Relaxed structures from a DFT study of Sr on Al's site in InAl3P4 (P-43m)

They can include metastable forms and reference structures, such as a clean host or a free molecule. Learned potentials proposed many of the starting structures, and made any amorphous part.

A periodic cell (Al17In6P24Sr, charge -1), relaxed in r2SCAN:
48
Lattice="-5.5794 -5.5794 5.5794 -5.5794 5.5794 5.5794 -5.5794 0 -11.1589" pbc="T T T"
P -9.75 -1.53 -6.98
P -7.286 1.209 -6.838
Al -8.304 -2.839 -5.597
In -5.581 -0.053 -5.559
Al -8.441 2.738 -5.556
P -9.47 -4.351 -4.305
P -7.025 -1.485 -4.085
P -9.741 1.439 -4.078
Sr -11.173 -2.707 -2.775
Al -2.791 -0.017 -2.79
Al -8.281 0.067 -2.765
Al -11.164 2.789 -2.788
Al -5.581 -2.787 -2.75
P -12.585 1.438 -1.498
P -6.959 1.526 -1.464
P -9.689 4.117 -1.472
P -7.026 -4.147 -1.45
P -4.131 -1.447 -1.438
P -9.387 -1.215 -1.209
In -11.134 0.037 0.026
In -5.602 -0.004 0.005
Al -8.36 2.8 -0.013
Al -8.277 -2.777 0.062
P -9.67 -4.15 1.43
P -12.573 -1.522 1.395
P -7.027 4.137 1.437
P -1.47 -1.458 1.468
P -7.004 -1.433 1.532
P -4.135 1.432 1.451
P -9.704 1.51 1.48
Al -11.117 -2.791 2.722
Al -5.58 2.794 2.75
Al -13.867 -0.077 2.756
Al -2.878 -0.082 2.822
Al -8.369 0.04 2.79
Al -5.628 -2.795 2.854
P -9.735 -1.437 4.044
P -7.035 1.511 4.099
P -4.132 4.093 4.086
P -7.073 -4.15 4.151
Al -8.463 -2.776 5.519
In -5.6 0.036 5.547
In -11.136 -0.005 5.568
Al -8.378 2.799 5.593
In -5.573 5.532 5.557
P -7.348 -1.212 6.783
P -9.781 1.524 7.041
Al -8.459 0.066 8.341

A periodic cell (Al17In6P24Sr, charge +1), relaxed in r2SCAN with forces of up to 0.14 eV/Å left:
48
Lattice="-5.5794 -5.5794 5.5794 -5.5794 5.5794 5.5794 -5.5794 0 -11.1589" pbc="T T T"
Al -8.362 -0.046 -8.345
P -9.674 -1.535 -7.022
P -7.124 1.375 -6.988
Al -8.326 -2.896 -5.575
In -5.595 -0.028 -5.623
Al -8.419 2.682 -5.576
In -11.136 5.557 -5.533
P -9.63 -4.186 -4.154
P -7.01 -1.5 -4.133
P -9.733 1.358 -4.077
P -12.607 4.089 -4.104
Sr -11.181 -2.119 -2.777
Al -2.789 -0.056 -2.79
Al -8.216 0.032 -2.794
Al -11.162 2.747 -2.79
Al -5.596 -2.793 -2.741
P -7.044 -4.165 -1.453
P -12.587 1.358 -1.499
P -9.709 4.081 -1.476
P -4.123 -1.477 -1.439
P -6.962 1.49 -1.433
P -9.252 -1.149 -1.028
In -5.571 -0.032 0.018
Al -8.373 2.789 -0.025
Al -8.247 -2.892 0.13
In -11.184 0.023 0.119
P -12.649 -1.524 1.438
P -7.031 4.101 1.441
P -9.698 -4.19 1.457
P -6.987 -1.434 1.543
P -4.115 1.417 1.456
P -9.694 1.505 1.49
Al -11.144 -2.808 2.724
Al -5.562 2.785 2.745
Al -13.964 -0.04 2.768
Al -8.369 0.022 2.786
Al -5.606 -2.809 2.851
P -9.752 -1.441 4.022
P -7.041 -4.192 4.125
P -7.05 1.499 4.097
P -4.143 4.081 4.128
Al -8.493 -2.889 5.444
In -5.544 0.016 5.461
In -11.162 -0.037 5.552
Al -8.365 2.793 5.609
P -7.493 -1.137 6.599
P -9.788 1.498 7.008
Al -8.528 0.047 8.365

A periodic cell (Al17In6P24Sr, charge +1, atomic moments summing to 1 μB), relaxed in r2SCAN:
48
Lattice="-5.5794 -5.5794 5.5794 -5.5794 5.5794 5.5794 -5.5794 0 -11.1589" pbc="T T T"
P -9.707 -1.543 -7.006
P -7.176 1.316 -6.952
Al -8.322 -2.869 -5.576
In -5.583 -0.034 -5.607
Al -8.419 2.71 -5.578
In -11.15 5.549 -5.553
P -9.566 -4.257 -4.197
P -7.015 -1.494 -4.125
P -9.732 1.404 -4.082
P -12.617 4.098 -4.108
Al -5.585 -2.793 -2.757
Sr -11.175 -2.356 -2.792
Al -2.791 -0.043 -2.788
Al -8.217 0.075 -2.823
Al -11.162 2.774 -2.789
P -7.028 -4.164 -1.466
P -12.589 1.402 -1.494
P -9.7 4.092 -1.473
P -4.124 -1.475 -1.446
P -6.963 1.501 -1.435
P -9.251 -1.108 -1.055
In -5.571 -0.026 0.005
Al -8.368 2.794 -0.013
Al -8.237 -2.879 0.107
In -11.202 0.039 0.097
P -9.687 -4.176 1.442
P -12.615 -1.539 1.427
P -7.034 4.11 1.446
P -6.994 -1.441 1.522
P -4.133 1.413 1.473
P -9.692 1.488 1.482
Al -11.129 -2.815 2.73
Al -5.618 -2.813 2.849
Al -13.916 -0.067 2.773
Al -2.823 -0.07 2.812
Al -8.371 0.008 2.789
Al -5.578 2.789 2.757
P -7.053 -4.177 4.141
P -9.745 -1.447 4.054
P -7.049 1.487 4.098
P -4.138 4.085 4.12
Al -8.506 -2.883 5.475
In -5.533 0.04 5.48
In -11.165 -0.028 5.569
Al -8.37 2.794 5.595
P -7.499 -1.097 6.622
P -9.785 1.507 7.014
Al -8.526 0.084 8.396

A periodic cell (Al17In6P24Sr, charge +3), relaxed in r2SCAN with forces of up to 0.11 eV/Å left:
48
Lattice="-5.5794 -5.5794 5.5794 -5.5794 5.5794 5.5794 -5.5794 0 -11.1589" pbc="T T T"
P -6.998 -1.439 -9.63
P -9.771 -1.58 -6.964
P -7.442 0.957 -6.476
In -5.34 -0.042 -5.544
In -11.175 -5.45 -5.43
Al -8.311 -2.736 -5.448
Al -8.534 2.758 -5.358
P -6.861 -1.468 -4.126
P -9.802 1.376 -3.956
P -9.606 -3.702 -3.641
Al -5.595 2.744 -2.87
Sr -12.404 -2.742 -2.756
Al -8.262 -0.087 -2.849
Al -2.713 -0.015 -2.813
Al -11.184 2.803 -2.675
P -9.552 -1.9 -1.868
P -4.034 -1.46 -1.506
P -6.977 1.394 -1.497
P -9.597 4.112 -1.501
P -15.251 -1.39 -1.359
P -12.636 1.452 -1.374
Al -8.231 -2.869 -0.08
In -11.127 -0.152 -0.124
Al -8.27 2.761 -0.058
In -5.476 -0.007 -0.036
P -9.64 1.371 1.298
P -9.591 -4.082 1.447
P -12.625 -1.459 1.427
P -7.014 -1.413 1.37
P -6.971 4.125 1.417
P -4.03 1.49 1.517
Al -8.329 0.008 2.709
Al -11.028 2.718 2.744
Al -5.675 -2.757 2.757
Al -5.552 2.856 2.8
Al -2.9 -0.162 2.857
Al -13.834 0.069 2.862
P -9.74 -1.444 3.967
P -12.418 1.418 4.13
P -7.018 1.497 4.059
P -7.016 -4.099 4.154
Al -8.504 -2.775 5.413
In -5.522 0.07 5.519
In -11.037 -0.037 5.586
Al -8.3 2.835 5.552
P -7.571 -0.904 6.557
P -9.741 1.6 7.01
Al -8.525 0.23 8.426

A periodic cell (Al17In6P24Sr, atomic moments summing to 0.5 μB), relaxed in r2SCAN:
48
Lattice="-5.5794 -5.5794 5.5794 -5.5794 5.5794 5.5794 -5.5794 0 -11.1589" pbc="T T T"
P -7.065 -1.469 -9.653
Al -8.433 -0.037 -8.296
P -7.135 1.352 -6.979
P -9.752 -1.502 -6.945
Al -8.215 -2.784 -5.648
In -5.583 0.009 -5.582
Al -8.373 2.735 -5.59
P -9.235 -4.577 -4.508
P -7.017 -1.451 -4.095
P -9.694 1.444 -4.106
Sr -11.033 -2.811 -3.267
Al -5.571 -2.788 -2.774
Al -2.789 -0.011 -2.761
Al -11.117 2.792 -2.809
Al -5.539 2.75 -2.821
Al -8.31 0.042 -2.736
P -12.543 1.43 -1.513
P -9.689 4.121 -1.455
P -7.019 -4.128 -1.445
P -4.136 -1.449 -1.433
P -6.99 1.502 -1.436
P -9.516 -1.363 -1.345
Al -8.321 -2.777 0.043
In -11.108 -0.024 -0.008
In -5.611 -0.018 0.017
Al -8.367 2.798 0.011
P -12.538 -1.549 1.406
P -9.661 -4.152 1.457
P -7.049 -1.43 1.52
P -4.152 1.422 1.474
P -9.713 1.48 1.464
P -7.039 4.141 1.46
Al -13.79 -0.137 2.831
Al -8.394 0.033 2.805
Al -5.597 2.79 2.755
Al -5.646 -2.756 2.858
P -9.758 -1.434 4.076
P -7.067 1.519 4.108
P -4.123 4.079 4.091
P -7.069 -4.117 4.189
In -5.636 5.463 5.529
Al -8.502 -2.775 5.551
In -11.153 0.005 5.598
In -5.614 0.09 5.556
Al -8.402 2.803 5.612
P -7.397 -1.151 6.793
P -9.804 1.543 7.071
Al -8.485 0.101 8.39

A periodic cell (Al17In6P24Sr, charge +2, atomic moments summing to 0.5 μB), relaxed in r2SCAN with forces of up to 0.14 eV/Å left:
48
Lattice="-5.5794 -5.5794 5.5794 -5.5794 5.5794 5.5794 -5.5794 0 -11.1589" pbc="T T T"
P -7.016 -1.429 -9.618
P -7.467 0.971 -6.483
In -5.376 -0.031 -5.559
In -11.188 -5.476 -5.455
Al -8.297 -2.724 -5.466
Al -8.537 2.748 -5.383
P -6.837 -1.477 -4.129
P -9.806 1.392 -3.957
P -9.565 -3.711 -3.653
Al -8.243 -0.07 -2.878
Al -5.595 2.758 -2.88
Sr -12.285 -2.75 -2.751
Al -2.731 -0.019 -2.814
Al -11.191 2.8 -2.679
P -9.505 -1.872 -1.853
P -4.043 -1.474 -1.5
P -6.975 1.401 -1.501
P -9.607 4.12 -1.501
P -15.258 -1.387 -1.371
P -12.643 1.443 -1.385
Al -8.22 -2.871 -0.063
In -11.118 -0.139 -0.124
Al -8.28 2.766 -0.061
In -5.478 -0.003 -0.034
P -9.636 1.375 1.314
P -9.602 -4.088 1.436
P -12.63 -1.461 1.407
P -7.016 -1.407 1.382
P -6.983 4.13 1.412
P -4.047 1.488 1.511
Al -8.328 0.009 2.732
Al -5.683 -2.761 2.773
Al -11.048 2.709 2.757
Al -5.567 2.856 2.792
Al -2.913 -0.142 2.884
Al -13.823 0.056 2.861
P -9.75 -1.452 3.97
P -12.42 1.399 4.149
P -7.008 1.505 4.064
P -7.042 -4.105 4.156
P -4.209 -1.588 4.194
Al -8.501 -2.756 5.438
In -5.524 0.074 5.519
In -11.025 -0.044 5.598
Al -8.307 2.822 5.565
P -7.547 -0.924 6.566
P -9.765 1.602 7.021
Al -8.519 0.206 8.393

A periodic cell (Al17In6P24Sr, charge +2, atomic moments summing to 1.6 μB), relaxed in r2SCAN with forces of up to 0.10 eV/Å left:
48
Lattice="-5.5794 -5.5794 5.5794 -5.5794 5.5794 5.5794 -5.5794 0 -11.1589" pbc="T T T"
P -7.437 0.991 -6.594
Al -8.335 -2.815 -5.56
In -11.121 -5.563 -5.548
In -5.415 -0.074 -5.531
Al -8.497 2.778 -5.445
P -9.58 -4.174 -4.128
P -7.008 -1.463 -4.124
P -12.598 4.127 -4.119
P -9.775 1.424 -4.02
Al -2.754 -0.025 -2.793
Al -8.262 0.053 -2.795
Sr -11.671 -2.703 -2.685
Al -11.193 2.809 -2.746
P -6.992 -4.139 -1.477
P -15.248 -1.472 -1.459
P -4.094 -1.461 -1.477
P -12.615 1.447 -1.456
P -6.96 1.485 -1.451
P -9.647 4.101 -1.491
P -9.447 -1.316 -1.308
Al -8.25 -2.823 0.03
In -11.154 0.015 0.006
In -5.533 -0.011 -0.018
Al -8.321 2.793 -0.021
P -12.586 -1.499 1.414
P -9.67 1.476 1.43
P -7.002 4.13 1.438
P -9.635 -4.123 1.455
P -7.002 -1.408 1.463
P -4.081 1.457 1.476
Al -11.137 -2.808 2.733
Al -5.657 -2.798 2.795
Al -2.901 -0.151 2.777
Al -13.875 -0.026 2.773
Al -8.354 0.022 2.765
Al -11.125 2.779 2.791
Al -5.564 2.808 2.766
P -9.741 -1.426 4.028
P -7.032 -4.153 4.14
P -7.033 1.497 4.093
P -4.185 -1.562 4.158
Al -8.484 -2.824 5.445
In -5.514 0.06 5.511
In -11.137 -0.005 5.556
Al -8.353 2.813 5.575
P -7.479 -1.039 6.617
P -9.774 1.541 6.999
Al -8.505 0.145 8.389

A periodic cell (Al17In6P24Sr, charge +1, atomic moments summing to 1 μB), relaxed in r2SCAN with forces of up to 0.10 eV/Å left:
48
Lattice="-5.5794 -5.5794 5.5794 -5.5794 5.5794 5.5794 -5.5794 0 -11.1589" pbc="T T T"
P -9.707 -1.554 -7.03
P -7.289 1.181 -6.823
Al -8.328 -2.848 -5.565
In -5.521 -0.064 -5.587
Al -8.447 2.747 -5.544
P -9.612 -4.163 -4.139
P -6.986 -1.496 -4.12
P -9.736 1.421 -4.066
P -12.588 4.114 -4.132
Al -2.766 -0.026 -2.811
Al -8.201 0.083 -2.841
Al -11.166 2.792 -2.776
Sr -11.343 -2.427 -2.568
P -6.996 -4.153 -1.477
P -15.268 -1.46 -1.467
P -4.091 -1.457 -1.461
P -12.588 1.421 -1.479
P -6.928 1.515 -1.466
P -9.663 4.104 -1.496
P -9.251 -1.114 -1.12
In -16.692 0.018 0.028
In -5.541 -0.005 -0.019
Al -8.321 2.81 -0.038
Al -8.217 -2.848 0.067
In -11.14 0.083 0.082
P -9.661 -4.147 1.419
P -12.591 -1.496 1.393
P -7 4.126 1.432
P -6.967 -1.423 1.491
P -4.102 1.438 1.453
P -9.645 1.517 1.471
Al -11.11 -2.783 2.707
Al -13.907 -0.02 2.743
Al -5.608 -2.812 2.816
Al -2.84 -0.098 2.767
Al -8.331 0.025 2.772
Al -11.127 2.793 2.821
Al -5.548 2.805 2.754
P -9.708 -1.435 4.028
P -7.032 -4.167 4.118
P -7.006 1.491 4.091
Al -8.462 -2.855 5.459
In -11.128 -0.023 5.546
In -5.498 0.028 5.488
Al -8.335 2.803 5.572
P -7.42 -1.12 6.642
P -9.752 1.517 6.99
Al -8.486 0.099 8.363

A periodic cell (Al17In6P24Sr, charge +1, atomic moments summing to 1 μB), relaxed in r2SCAN:
48
Lattice="-5.5794 -5.5794 5.5794 -5.5794 5.5794 5.5794 -5.5794 0 -11.1589" pbc="T T T"
In -5.572 0.001 -11.118
P -7.435 1.054 -6.68
Al -8.393 -2.865 -5.531
In -5.526 -0.106 -5.534
Al -8.527 2.756 -5.48
P -9.69 -4.167 -4.1
P -7.048 -1.508 -4.092
P -9.802 1.404 -4.035
Al -8.287 0.045 -2.795
Al -2.81 -0.043 -2.794
Al -5.598 -2.809 -2.741
Al -11.232 2.778 -2.746
Sr -11.54 -2.55 -2.525
P -7.052 -4.164 -1.458
P -6.987 1.489 -1.453
P -9.705 4.084 -1.483
P -4.143 -1.469 -1.447
P -12.65 1.414 -1.445
P -9.406 -1.225 -1.198
In -5.595 -0.022 -0.001
Al -8.369 2.782 -0.018
Al -8.293 -2.837 0.06
In -11.167 0.048 0.066
P -9.703 -4.153 1.446
P -12.636 -1.498 1.411
P -7.045 4.111 1.442
P -7.032 -1.434 1.5
P -4.141 1.429 1.471
P -9.706 1.497 1.478
Al -11.171 -2.8 2.729
Al -5.678 -2.818 2.825
Al -2.919 -0.142 2.776
Al -13.958 -0.026 2.757
Al -8.389 0.016 2.782
Al -5.601 2.787 2.77
P -9.763 -1.449 4.04
P -7.08 -4.184 4.137
P -7.06 1.479 4.106
P -4.146 4.099 4.119
P -4.196 -1.577 4.161
Al -8.504 -2.854 5.472
In -5.56 0.016 5.516
In -11.174 -0.029 5.559
Al -8.39 2.788 5.586
P -7.466 -1.128 6.668
P -9.809 1.513 7.013
P -7.058 4.101 7.042
Al -8.531 0.099 8.376

A periodic cell (Al17In6P24Sr, charge +1, atomic moments summing to 1 μB), relaxed in r2SCAN:
48
Lattice="-5.5794 -5.5794 5.5794 -5.5794 5.5794 5.5794 -5.5794 0 -11.1589" pbc="T T T"
P -7.372 1.093 -6.727
In -5.506 -0.091 -5.554
In -11.123 -5.565 -5.547
Al -8.359 -2.855 -5.546
Al -8.486 2.757 -5.508
P -9.656 -4.152 -4.112
P -7.012 -1.501 -4.106
P -9.765 1.414 -4.052
P -12.603 4.109 -4.128
Al -2.778 -0.032 -2.808
Al -8.245 0.059 -2.818
Al -11.195 2.785 -2.76
Sr -11.481 -2.501 -2.539
P -7.017 -4.157 -1.471
P -4.107 -1.461 -1.462
P -12.618 1.42 -1.463
P -6.953 1.499 -1.466
P -9.675 4.094 -1.493
P -9.343 -1.188 -1.179
In -5.559 -0.013 -0.017
Al -8.338 2.793 -0.032
Al -8.252 -2.839 0.057
In -11.145 0.064 0.066
P -9.674 -4.147 1.432
P -12.609 -1.491 1.4
P -7.015 4.119 1.431
P -6.993 -1.426 1.488
P -4.111 1.436 1.454
P -9.67 1.507 1.469
Al -11.138 -2.79 2.716
Al -13.93 -0.016 2.747
Al -5.637 -2.813 2.811
Al -2.874 -0.122 2.764
Al -8.35 0.023 2.77
Al -11.145 2.781 2.826
Al -5.566 2.798 2.755
P -9.728 -1.439 4.026
P -7.046 -4.174 4.123
P -4.156 -1.567 4.14
P -7.024 1.49 4.092
P -4.118 4.113 4.11
Al -8.473 -2.85 5.457
In -11.143 -0.025 5.546
In -5.52 0.026 5.495
Al -8.353 2.799 5.573
P -7.436 -1.116 6.644
P -9.774 1.519 6.993
Al -8.502 0.106 8.36

A periodic cell (Al17In6P24Sr, atomic moments summing to 0.5 μB), relaxed in r2SCAN with forces of up to 0.15 eV/Å left:
48
Lattice="-5.5794 -5.5794 5.5794 -5.5794 5.5794 5.5794 -5.5794 0 -11.1589" pbc="T T T"
P -7.389 1.037 -6.633
Al -8.337 -2.836 -5.535
In -5.488 -0.103 -5.496
Al -8.456 2.769 -5.478
P -9.604 -4.209 -4.154
P -7.009 -1.502 -4.061
P -12.592 4.13 -4.122
P -9.749 1.442 -4.026
Sr -11.666 -2.737 -2.76
Al -2.769 -0.013 -2.795
Al -8.305 0.012 -2.744
Al -11.188 2.799 -2.744
P -15.231 -1.477 -1.489
P -4.1 -1.453 -1.455
P -6.971 1.483 -1.456
P -9.665 4.109 -1.472
P -7.016 -4.143 -1.445
P -9.552 -1.377 -1.374
P -12.601 1.444 -1.439
Al -8.315 -2.768 0.008
In -16.666 -0.013 0.001
In -11.081 0.01 0.004
In -5.55 -0.003 -0.006
Al -8.331 2.793 -0.012
P -9.658 -4.126 1.449
P -12.582 -1.476 1.411
P -7.005 4.14 1.435
P -7.017 -1.42 1.47
P -9.679 1.497 1.462
P -4.078 1.453 1.461
Al -11.153 -2.801 2.728
Al -5.551 2.818 2.748
Al -5.655 -2.785 2.807
Al -2.87 -0.123 2.801
Al -13.895 -0.022 2.763
Al -8.347 0.04 2.771
Al -11.141 2.766 2.831
P -9.737 -1.431 4.026
P -7.035 -4.157 4.143
P -7.006 1.52 4.077
P -4.167 -1.555 4.157
Al -8.46 -2.795 5.461
In -5.504 0.079 5.505
In -11.131 0.001 5.559
Al -8.343 2.81 5.576
P -7.432 -1.036 6.617
P -9.77 1.546 7.017
Al -8.464 0.136 8.366

A periodic cell (Al17In6P24Sr, charge +2, atomic moments summing to 1.6 μB), relaxed in r2SCAN:
48
Lattice="-5.5794 -5.5794 5.5794 -5.5794 5.5794 5.5794 -5.5794 0 -11.1589" pbc="T T T"
P -7.315 1.2 -6.835
Al -8.263 -2.788 -5.663
In -5.539 -0.041 -5.563
Al -8.459 2.787 -5.541
P -9.37 -4.455 -4.433
P -7.039 -1.481 -4.104
P -9.739 1.429 -4.093
Sr -11.041 -2.764 -2.8
Al -2.793 -0.033 -2.801
Al -8.251 0.1 -2.812
Al -11.15 2.809 -2.811
P -7.032 -4.136 -1.475
P -4.125 -1.453 -1.453
P -12.567 1.431 -1.531
P -6.961 1.525 -1.454
P -9.697 4.113 -1.477
P -9.33 -1.155 -1.154
In -5.596 -0.014 -0.01
In -11.179 0.051 0.036
Al -8.364 2.796 -0.023
Al -8.254 -2.828 0.079
P -9.675 -4.148 1.437
P -12.559 -1.536 1.404
P -4.142 1.442 1.446
P -7.043 4.119 1.438
P -7.003 -1.424 1.511
P -9.687 1.5 1.466
Al -2.894 -0.087 2.748
Al -5.594 2.786 2.748
Al -11.096 -2.8 2.75
Al -5.618 -2.803 2.816
Al -13.838 -0.11 2.801
Al -8.368 0.027 2.782
Al -11.144 2.79 2.815
P -7.074 -4.134 4.109
P -9.722 -1.423 4.064
P -7.054 1.498 4.102
P -4.126 4.101 4.085
P -4.164 -1.518 4.155
Al -8.47 -2.824 5.505
In -5.579 0.036 5.532
In -5.659 5.529 5.522
In -11.155 -0.021 5.569
Al -8.386 2.792 5.583
P -7.336 -1.237 6.794
P -9.774 1.507 7.013
P -7.053 4.106 7.035
Al -8.472 0.079 8.36

A periodic cell (Al35In12P48Sr, charge -1), relaxed in r2SCAN:
96
Lattice="5.5794 11.1589 5.5794 5.5794 5.5794 -11.1589 -5.5794 11.1589 -5.5794" pbc="T T T"
Al 0.001 13.954 -13.95
P 4.09 12.635 -12.635
P 1.455 15.298 -12.624
Al 2.778 13.957 -11.168
In 5.574 22.321 -11.158
In -0.026 16.711 -11.135
Al 2.865 19.547 -11.109
P 3.852 9.908 -9.924
P 1.412 12.671 -9.725
P -1.478 15.263 -9.68
P 4.128 15.275 -9.712
P 1.464 18.192 -9.719
P 7.041 18.168 -9.695
P 4.168 20.863 -9.652
Al -2.763 11.148 -8.384
Al 2.713 11.204 -8.404
Al 5.578 13.932 -8.374
Al -0.001 13.969 -8.39
Al 2.786 16.725 -8.383
Al -0.002 19.509 -8.38
Al 5.584 19.507 -8.37
Al 2.788 22.315 -8.361
Sr 5.587 8.364 -8.342
P -1.4 12.607 -7.099
P 4.121 18.173 -7.052
P 6.996 20.857 -7.086
P 1.456 9.693 -7.037
P 4.114 12.599 -7.05
P 1.463 15.275 -7.043
P 7.032 15.265 -7.037
P 9.692 18.181 -7.03
P 1.451 20.847 -7.044
P 4.118 23.782 -7.038
P 3.826 6.8 -6.827
P 7.326 9.941 -6.807
In -0.005 5.576 -5.561
In -0.007 11.149 -5.594
Al -2.714 13.91 -5.634
Al 2.786 13.928 -5.588
Al 8.381 13.95 -5.574
In 0.013 16.727 -5.583
In 5.572 16.721 -5.584
Al 2.804 19.516 -5.598
Al 8.297 19.535 -5.631
In 5.587 22.32 -5.594
Al 2.706 8.325 -5.519
In 5.597 11.197 -5.548
P -3.853 12.392 -4.334
P -1.399 9.642 -4.143
P 4.129 9.681 -4.149
P 1.461 12.589 -4.127
P 7.04 12.648 -4.084
P -1.445 15.277 -4.128
P 4.116 15.259 -4.133
P 9.701 15.291 -4.119
P 1.483 18.179 -4.143
P 7.023 18.174 -4.128
P 4.139 20.848 -4.145
P 1.409 7.008 -4.047
Al 2.774 5.551 -2.771
Al -0.011 8.348 -2.763
Al -2.71 11.09 -2.82
Al 2.787 11.117 -2.8
Al 0.007 13.934 -2.8
Al 5.536 13.917 -2.771
Al 2.788 16.712 -2.794
Al 8.273 16.653 -2.765
Al -2.698 16.797 -2.767
Al 0.058 19.542 -2.82
Al 5.584 19.516 -2.792
P 4.124 7.018 -1.458
P -1.448 12.608 -1.461
P 4.085 12.583 -1.456
P 4.124 18.17 -1.471
P -1.382 18.267 -1.463
P 1.493 20.842 -1.49
P 1.447 4.1 -1.431
P 1.457 9.684 -1.446
P 6.958 15.212 -1.428
P 1.448 15.27 -1.449
In -0.021 5.61 -0.029
Al 2.794 8.35 0.004
In 0.005 11.152 -0.005
In 5.578 11.154 -0.011
Al 2.778 13.932 0.009
Al 8.356 13.932 0.012
Al 2.804 19.509 -0.011
In 0.022 22.281 -0.035
P 4.138 9.69 1.445
P 1.465 7.02 1.462
P 7.03 12.594 1.463
P 4.118 15.262 1.46
P 1.458 18.199 1.453
Al 2.801 11.134 2.791
Al 5.575 13.931 2.801
Al 2.783 16.729 2.778

A periodic cell (Al35In12P48Sr, charge +1, atomic moments summing to 1.1 μB), relaxed in r2SCAN:
96
Lattice="5.5794 11.1589 5.5794 5.5794 5.5794 -11.1589 -5.5794 11.1589 -5.5794" pbc="T T T"
Al 0 13.956 -13.949
P 4.082 12.649 -12.642
P 1.451 15.298 -12.622
P 1.889 21.227 -12.22
Al 2.774 13.978 -11.163
In -0.027 16.743 -11.173
Al 2.911 19.466 -11.05
P 3.671 10.084 -10.115
P 7.045 12.598 -9.681
P 1.387 12.689 -9.736
P -1.476 15.294 -9.704
P 4.13 15.274 -9.704
P 1.453 18.178 -9.701
P 4.181 20.887 -9.65
Sr 5.554 8.812 -8.367
Al -2.775 11.162 -8.381
Al 5.58 13.948 -8.368
Al -0.028 13.995 -8.373
Al 2.788 16.719 -8.371
Al 0.006 19.517 -8.363
Al 5.582 19.486 -8.371
Al 2.635 11.262 -8.345
Al 2.793 22.314 -8.343
P -1.423 12.614 -7.076
P 6.978 20.884 -7.089
P 3.955 6.936 -6.95
P 1.446 9.693 -7.029
P 4.118 12.599 -7.05
P 1.461 15.275 -7.032
P 7.031 15.271 -7.033
P 4.114 18.177 -7.046
P 1.454 20.855 -7.035
P 4.108 23.799 -7.037
Al 8.241 19.457 -5.692
Al -2.774 8.37 -5.59
In -5.55 11.159 -5.568
In -0.007 11.166 -5.581
Al -2.739 13.903 -5.599
Al 2.778 13.937 -5.573
Al 8.387 13.974 -5.573
In 0.019 16.743 -5.579
In 5.566 16.724 -5.584
Al 2.799 19.522 -5.589
In 5.55 22.33 -5.593
Al 2.732 8.319 -5.545
In 5.535 11.229 -5.478
P -3.975 12.528 -4.195
P 1.418 7.014 -4.076
P -1.422 9.675 -4.133
P 4.111 9.671 -4.125
P 1.461 12.598 -4.116
P 7.063 12.657 -4.08
P -1.437 15.277 -4.129
P 4.115 15.269 -4.131
P 9.707 15.299 -4.115
P 1.48 18.192 -4.129
P 7.019 18.176 -4.12
P 4.127 20.859 -4.136
Al 2.784 5.57 -2.784
Al 0.003 8.373 -2.784
Al -2.75 11.123 -2.808
Al 2.781 11.133 -2.78
Al 0.015 13.946 -2.785
Al 5.538 13.941 -2.766
Al 2.791 16.726 -2.791
Al 8.318 16.691 -2.767
Al -2.634 16.833 -2.804
Al 5.57 19.526 -2.797
Al 0.063 19.565 -2.81
P 4.125 7.023 -1.456
P -1.44 12.605 -1.461
P 4.097 12.596 -1.453
P 4.122 18.187 -1.468
P 1.484 20.876 -1.463
P 1.468 4.091 -1.449
P 1.457 9.684 -1.438
P 6.984 15.247 -1.443
P 1.459 15.278 -1.449
P -1.371 18.274 -1.435
In 0.055 5.655 -0.1
Al 2.806 8.357 0.002
In 0.011 11.152 0.005
In 5.577 11.159 -0.005
Al 2.785 13.94 0.008
Al 8.348 13.95 0.011
In 0.029 16.749 0.009
In 5.567 16.741 0.006
P 4.135 9.693 1.452
P 1.47 12.593 1.464
P 7.027 12.605 1.461
P 4.121 15.274 1.457
P 1.47 18.215 1.458
Al 2.799 11.133 2.791
Al 5.572 13.939 2.788
Al 2.784 16.732 2.765
P 4.126 12.596 4.123
